DFT results

crystal	symmetry	functional	remark	net spin moment [μ_B/atom]
Tb<sub>4</sub>Gd<sub>3</sub>CaN<sub>8</sub>	R-3m	r2SCAN	4f moments left out; the magnetic order is undecided	1.2